DFT results

With ωB97M-V//ωB97X-D3(BJ), we obtain for gaseous WBr6 (name: tungsten hexabromide) (remark: not checked against measurements) a vertical ionisation energy (VIE) of 10.01 eV and an adiabatic ionization energy (rearranged cation) of 8.53 eV.
Calculations on gaseous MgCl(NEt2) (name: chloro(diethylamido)magnesium) with PBE0-D3(BJ)//ωB97X-D3(BJ) (remark: not checked against measurements) yield a vertical ionisation energy (VIE) of 7.52 eV, an adiabatic ionization energy of 7.26 eV, an adiabatic electron affinity of 0.64 eV and a vertical electron detachment energy of the anion of 1.61 eV.
With PBE0-D3(BJ)//ωB97X-D3(BJ), we obtain for gaseous SiMe2(nPr) (name: dimethyl(propyl)silicon) (remark: not checked against measurements) a vertical ionisation energy (VIE) of 7.09 eV, an adiabatic ionization energy of 6.03 eV, an electron affinity at the fixed neutral geometry of 0.17 eV and a vertical electron detachment energy of the anion of 1.33 eV.
With PBE0-D3(BJ)//ωB97X-D3(BJ), we obtain for gaseous La(SH)2 (name: bis(sulfanyl)lanthanum) (remark: not checked against measurements) a vertical ionisation energy (VIE) of 5.80 eV, an adiabatic ionization energy of 5.62 eV and an electron affinity at the fixed neutral geometry of 1.07 eV.
With B2GP-PLYP-D3(BJ)//ωB97X-D3(BJ), we obtain for gaseous NClBr2 (name: dibromochloroamine) a vertical ionisation energy (VIE) of 9.88 eV.
Calculations on gaseous Ta(NMe2)2 (name: bis(dimethylamido)tantalum) with PBE0-D3(BJ)//ωB97X-D3(BJ) (remark: not checked against measurements) yield a vertical ionisation energy (VIE) of 5.63 eV, an adiabatic electron affinity of 0.13 eV and a vertical electron detachment energy of the anion of 0.34 eV.
With B2GP-PLYP-D3(BJ)//ωB97X-D3(BJ), we obtain for gaseous Ge(NHMe)(NEtMe) (name: (ethylmethylamido)(methylamido)germanium) (remark: not checked against measurements) a vertical ionisation energy (VIE) of 7.90 eV and an adiabatic ionization energy of 7.47 eV.
Calculations on gaseous Ru(C2H4)(CO)2 (name: dicarbonyl(ethylene)ruthenium) with ωB97M-V//ωB97X-D3(BJ) (remark: not checked against measurements) yield a vertical ionisation energy (VIE) of 8.06 eV, an electron affinity at the fixed neutral geometry of 0.67 eV, an adiabatic electron affinity of 1.52 eV and a vertical electron detachment energy of the anion of 2.73 eV.
With PBE0-D3(BJ)//ωB97X-D3(BJ), we obtain for gaseous Zn(dmae) (name: (2-dimethylaminoethoxo)zinc) (remark: not checked against measurements) a vertical ionisation energy (VIE) of 6.91 eV, an electron affinity at the fixed neutral geometry of 0.61 eV, an adiabatic electron affinity including structural rearrangement of the anion of 1.18 eV and a VDE of the rearranged anion of 1.97 eV.
With B2GP-PLYP-D3(BJ)//ωB97X-D3(BJ), we obtain for gaseous AsH3 (name: arsine) a vertical ionisation energy (VIE) of 10.38 eV and an adiabatic ionization energy of 9.65 eV.
With r²SCAN-D4//ωB97X-D3(BJ), we obtain for gaseous AsHMe2 (name: dimethylarsine) (remark: this method's mean absolute error is over its lab check's limit) a vertical ionisation energy (VIE) of 8.97 eV.
Calculations on gaseous VF3 (name: vanadium trifluoride) with r²SCAN-D4//ωB97X-D3(BJ) (remark: not checked against measurements) yield a vertical ionisation energy (VIE) of 10.02 eV, an adiabatic ionization energy of 9.64 eV, an electron affinity at the fixed neutral geometry of 1.18 eV, an adiabatic electron affinity of 1.52 eV and a vertical electron detachment energy of the anion of 2.15 eV.